Computed values

compound; case; method; remark; instantaneous force on the projectile [eV/Å]; distance between the projectile and the nearest F atom [angstrom]; instantaneous projectile kinetic energy [eV]
F/Si(100) at a coverage of 13.5 atoms/nm² (starting from the clean p(2×2) buckled-dimer surface); one impact of a neutral 50 eV Ar atom, incident at 55° from the normal, on a line that passes 1.98 Å from F 1.0 Å above the top and 0.81 Å from F 0.9 Å above the top, slab at 0 K, at the moment of the greatest force on the projectile; r2SCAN molecular dynamics; one trajectory, not a mean; 38.4; 1.46; 29.79